DFT results

- α-cristobalite SiO2(101) with 4.9 single silanols per nm², band of the Mo-Cl stretch of Cl bonded to Mo (one mode per cell) at the reacting site after the step O-MoCl4* + BEt3 → O-MoEtCl3* + BEt2Cl (earlier: MoCl5 binds at O-H and loses Cl as HCl), 1.6 nm² cell: DFT-PBEsol (remark: not checked against measurements; the product may have lower forms; less sure, as it couples to atoms that were held) out-of-plane IR intensity per cell 0.9 km/mol
- β-phase Si3N4 (0001) surface with areal densities of 6.0 NH2/nm² and 6.0 NH/nm², band of the symmetric N-H stretch of weakly hydrogen-bonded NH2 bonded to Si (one mode per cell) at the reacting site after the step N-H* + Ru(EtCp)(dmpd) → N-Ru(EtCp)* + Hdmpd (dmpd = 2,4-dimethylpentadienyl), 1.5 nm² supercell: rev-vdW-DF2 (remark: not checked against measurements; the product may have lower forms) out-of-plane IR intensity per cell 21 km/mol